Calculated properties

compound	symmetry	functional	density of states within about 0.4 eV of the Fermi level [states/eV per atom]
Ta2Ru3Co3	Pmm2, no. 25	r2SCAN+rVV10	1.032